Q: What does PBEsol give for a two-dimensional (2D) nanosheet of Cr2SeTe in P4mm (1-layer) (remark: doubtful)?
A: The net magnetic moment μ is 0.18 μ_B/atom.

Task: estimate the PBE result for MnFeGe4 in I422.
Answer: net magnetic moment μ 0.41 μ_B/atom

Q: What does LDA give for the (0001) facet of Ni2O3 in R-3c (8.8 Å thin film)?
A: The net magnetic moment μ is 0.37 μ_B/atom.

As measured, CoFe (Pm-3m) has a saturation moment per atom of 2.5 μB (ordered CsCl type, 298 K, atomically ordered, approximate value).
Q: What does PBEsol give for B2 CoFe in Pm-3m?
A: The net magnetic moment μ is 2.23 μ_B/atom.

Q: What does PBE give for L12 Fe3Ni in Pm-3m?
A: The net magnetic moment μ is 1.71 μ_B/atom.

Task: estimate the PBEsol result for Rh2CoNiTi2Al2 in Cmmm (remark: doubtful).
Answer: net magnetic moment μ 0.00 μ_B/atom

Q: What does PBE give for VHfTaSe6 in R3?
A: The net magnetic moment μ is 0.20 μ_B/atom.

Task: estimate the PBE result for VTaO4 in Cmmm.
Answer: net magnetic moment μ 0.33 μ_B/atom

Task: estimate the r2SCAN result for a slab cut parallel to the (11-20) plane of HfSiC2 (around 10 Å in thickness, indices relative to the ordered structure's axes, outermost Hf exchanged for V).
Answer: net magnetic moment μ 0.08 μ_B/atom

Q: What does LDA give for the (110) facet of Fe2CoPd in P4/mmm (5.8 Å thin film)?
A: The net magnetic moment μ is 1.97 μ_B/atom.

Q: What does PBE+U give for MnFeAlGaF10 in Cm?
A: The net magnetic moment μ is 0.64 μ_B/atom.

Task: estimate the PBEsol result for a two-dimensional (2D) nanosheet of VSe2 in P-3m1 (1-layer) (remark: doubtful).
Answer: net magnetic moment μ 0.13 μ_B/atom

In experiments on Ni (bcc, Im-3m), the saturation moment per atom is 0.52 μB (film under 3.5 nm thick on GaAs(001)).
Task: estimate the r2SCAN result for body-centered cubic Ni.
Answer: net magnetic moment μ 0.62 μ_B/atom

Q: What does AM05 give for the (10-10) facet of NiAs-type CrSb (13.5 Å thin film)?
A: The net magnetic moment μ is 1.35 μ_B/atom.

Task: estimate the PBEsol result for the (11-20) facet of Co2PBr in P-6m2 (4.8 Å thin film).
Answer: net magnetic moment μ 0.34 μ_B/atom

Task: estimate the r2SCAN result for Cs2MnH6 in Fm-3m.
Answer: net magnetic moment μ 0.33 μ_B/atom

Task: estimate the PBEsol result for Co3Cu in Pm-3m.
Answer: net magnetic moment μ 1.32 μ_B/atom

Q: What does PBE give for the (110) facet of CoCuAl2 in P4/mmm (8.2 Å thin film)?
A: The net magnetic moment μ is 0.11 μ_B/atom.

Task: estimate the PBE result for the (010) facet of Li2CoTiO4 in C2/m (5.9 Å thin film) (remark: doubtful).
Answer: net magnetic moment μ 0.38 μ_B/atom

In experiments on Cu2MnSn (Heusler, Fm-3m), the saturation moment per atom is 1.03 μB (0 K).
Task: estimate the WC result for Cu2MnSn in Cmcm.
Answer: net magnetic moment μ 0.81 μ_B/atom

Task: estimate the HSE06 result for ZnCuF4 in I4/mcm.
Answer: net magnetic moment μ 0.17 μ_B/atom

Q: What does LDA give for a sheet of VS2 in P63/mmc (2 layers)?
A: The net magnetic moment μ is 0.00 μ_B/atom.

Q: What does PBE give for the (100) surface of Co2NiAl in I4/mmm (7.1 Å film)?
A: The net magnetic moment μ is 0.78 μ_B/atom.

Q: What does vdW-DF-cx give for a sheet of CrSiTe3 in R-3 (1 layer)?
A: The net magnetic moment μ is 0.60 μ_B/atom.